| Compound | Symmetry | System | Theory | Remark | (0/-1) transition level above the bulk valence band maximum for the defect at the dislocation core [eV] | Fermi level above the bulk VBM at which the defect in the bulk changes between charge states +1 and 0 [eV] | Fermi level above the bulk VBM at which the defect in the bulk changes between charge states 0 and -1 [eV] | Fermi level above the bulk VBM at which the defect in the bulk changes between charge states -1 and -2 [eV] |
|---|---|---|---|---|---|---|---|---|
| Si | Fd-3m | Mg on Si's site at the 30° Shockley partial, Burgers vector 1/6⟨112⟩, line along ⟨110⟩, glide plane (111), core structure: glide set, with its core atoms paired along the line, one defect per 15.4 Å of line | DFT (r2SCAN) | not checked against measurements | 0.44 | 0.08 | 0.28 | 0.60 |